DFT results

Crystal & System & Theory & Remark & ΔE_sol for host + hexagonal La2O3 + HF → La-doped host + monoclinic ZrO2 + H2O [eV per La] & Doping-induced shift of the dopant-side vacuum level relative to the far-side vacuum level [eV] \\
\hline
vacuum-separated ZrO2 (101) slab containing 6 cation planes and constructed from the tetragonal structure (space group P42/nmc) & surface co-doped with 1 La for Zr and 1 F for O per 45 Å² cell (outermost cation layer), clean, cell for indices 3.6 × 3.6 × 5.2 Å & r2SCAN on r2SCAN+rVV10 geometries & not checked against measurements & -2.728 & -0.42 \\